* hexagonal K5NaP2 (P63/mmc, no. 194): HSE06 calculated least direct gap 0.80 eV, calculated band gap with spin-orbit coupling 0.72 eV